revPBE gives BaPd₂P₂ in P4/mmm (in the BaPd₂As₂ lattice) a density of states within about 0.2 eV of the Fermi level of 0.228 states/eV per atom. PBE gives Nd2CuO4-type La₂PdO₄ (remark: doubtful) a density of states within about 0.2 eV of the Fermi level of 0.332 states/eV per atom. LDA gives RuCo2Si3 in P4/mmm a density of states within about 0.2 eV of the Fermi level of 0.518 states/eV per atom. PBEsol predicts that a free-standing 2D crystal of ZnHgBr₄ (strained +1.2% along both in-plane axes) has an ionization potential of 6.82 eV. SCAN gives Ta3VO10 in Pm (remark: doubtful) a mean electron mass of 2.69 electron masses. MACE-MPA-0 (machine-learned potential) predicts that Zr₂TiNiSi₄ in Pm ((100)-plane biaxial strain: -3%) has an energy relative to the unstrained cell of 19.93 meV/atom and a mean in-plane stress, positive in tension of -7.602 GPa. TPSS predicts that ZrNbSiGe in Pmm2 has a density of states within about 0.2 eV of the Fermi level of 0.475 states/eV per atom. PBE predicts that Al7PAs6 in Imm2 (-0.5% biaxial strain in the (001) plane) has an energy relative to the unstrained cell of 0.403 meV/atom and a mean in-plane stress, positive in tension of -0.555 GPa.